bare Ru(0001), tris(dimethylamino)silane adsorbed on a full inhibitor layer of (dimethylamino)trimethylsilane (bound by SiMe3(NMe2) → SiC5H14N* + ½ H2; 1.9 per nm²), 1.57 nm² cell, gas at 10 Pa by transition-state theory on optB88-vdW//r²SCAN+rVV10 (remark: not checked against measurements; with estimated vibrations) → log10 θ_mol,eq (fractional, non-reactive) at 250 °C -8.3
bare TiN(100), TiCl4 adsorbed on a full inhibitor layer of butanethiol (bound by BuSH → C4H9S* + ½ H2; 5.6 per nm²), 1.78 nm² cell, gas at 10 Pa by transition-state theory on optB88-vdW//r²SCAN+rVV10 (remark: not checked against measurements; the reference layer relaxed to a lower form; with estimated vibrations) → log10 θ_mol,eq (fractional, non-reactive) at 250 °C -8.4
methyl-functionalized amorphous SiO₂ (model of SiOCH) with 2.8 Si-CH₃/nm² and 1.4 OH/nm², tricarbonyl(trimethylenemethane)ruthenium adsorbed on a full inhibitor layer of HCOOH (bound by HCOOH + OH* → CHO2* + H2O; 1.4 per nm²), less one molecule per cell,, 1.45 nm² supercell, gas pressure 10 Pa by transition-state theory on rev-vdW-DF2//r²SCAN+rVV10 (remark: not checked against measurements; one patch of a glass that a learned potential made; the slab may have a lower form; with estimated vibrations) → log10 θ_mol,eq (fractional, non-reactive) at 250 °C -10.2
a-HfO₂ (6.7 OH/nm²), tetrakis(dimethylamido)hafnium adsorbed on a full inhibitor layer of 1,2,4-triazole (bound by triazole + OH* → C2H2N3* + H2O; 4.2 per nm²), 1.19 nm² supercell, gas pressure 10 Pa by transition-state theory on ωB97M-V//r²SCAN+rVV10 (remark: not checked against measurements; one patch of a glass that a learned potential made; with estimated vibrations) → log10 θ_mol,eq (fractional, non-reactive) at 250 °C -4.3
clean W(110), CF3C2H4SH adsorbed, 1.13 nm² supercell, gas pressure 10 Pa by transition-state theory on r²SCAN+rVV10 → log10 θ_mol,eq (fractional, non-reactive) at 250 °C 0.0
a-TiO₂ (4.1 OH/nm²), tricarbonyl(trimethylenemethane)ruthenium adsorbed on a full inhibitor layer of acetylacetone (enol) (bound by Hacac + OH* → C5H7O2* + H2O; 2.0 per nm²), less one molecule per cell,, 1.46 nm² supercell, gas pressure 10 Pa by transition-state theory on r²SCAN+rVV10 (remark: not checked against measurements; one patch of a glass that a learned potential made; with estimated vibrations) → log10 θ_mol,eq (fractional, non-reactive) at 250 °C -6.9
a-Ta₂O₅ (4.7 OH/nm²), tetrakis(dimethylamido)hafnium adsorbed on a full inhibitor layer of ethanol (bound by EtOH + OH* → C2H5O* + H2O; 4.7 per nm²), 1.27 nm² supercell, gas pressure 10 Pa by transition-state theory on ωB97M-V//r²SCAN+rVV10 (remark: not checked against measurements; one patch of a glass that a learned potential made; the slab has a lower form; with estimated vibrations) → log10 θ_mol,eq (fractional, non-reactive) at 250 °C -5.8
amorphous Si3N4 with 4.3 NH2 and 4.3 NH per nm², MoCl5 adsorbed on a full inhibitor layer of methanesulfonic acid (bound by MeSO3H + NH2* → CH3SO3* + NH3; 3.4 per nm²), less one molecule per cell,, 1.16 nm² cell, gas at 10 Pa by transition-state theory on rev-vdW-DF2//r²SCAN+rVV10 (remark: not checked against measurements; one patch of a glass that a learned potential made; the slab has a lower form; with estimated vibrations) → log10 θ_mol,eq (fractional, non-reactive) at 400 °C -8.0
amorphous Al2O3 with 7.2 OH per nm², MoOF4 adsorbed on a full inhibitor layer of acetic acid (bound by AcOH + OH* → C2H3O2* + H2O; 5.4 per nm²), less one molecule per cell,, 1.11 nm² cell, gas at 10 Pa by transition-state theory on HSE06-D3(BJ)//r²SCAN+rVV10 (remark: not checked against measurements; a better pose may have been missed; one patch of a glass that a learned potential made; the reference layer relaxed to a lower form; the slab has a lower form; with estimated vibrations) → log10 θ_mol,eq (fractional, non-reactive) at 400 °C -6.3
m-ZrO₂(-111) hydroxylated with 4.5 bridging OH nm⁻², (cyclopentadienyl)tris(dimethylamido)hafnium adsorbed, 1.33 nm² supercell, gas pressure 10 Pa by transition-state theory on ωB97M-V//r²SCAN+rVV10 (remark: not checked against measurements; a lower, reacted state exists; includes a rearrangement of the surface) → log10 θ_mol,eq (fractional, non-reactive) at 250 °C -5.1
clean Cu(111), tetrakis(tert-butoxo)hafnium adsorbed on a full inhibitor layer of butanethiol (bound by BuSH → C4H9S* + ½ H2; 6.1 per nm²), 1.48 nm² supercell, gas pressure 10 Pa by transition-state theory on rev-vdW-DF2//r²SCAN+rVV10 (remark: not checked against measurements; with estimated vibrations) → log10 θ_mol,eq (fractional, non-reactive) at 250 °C -13.0
clean Mo(110), HfCl4 adsorbed on a full inhibitor layer of butanal (bound by butanal → C4H7O* + ½ H2; 5.9 per nm²), 1.54 nm² supercell, gas pressure 10 Pa by transition-state theory on r²SCAN+rVV10 (remark: not checked against measurements; with estimated vibrations) → log10 θ_mol,eq (fractional, non-reactive) at 250 °C -8.6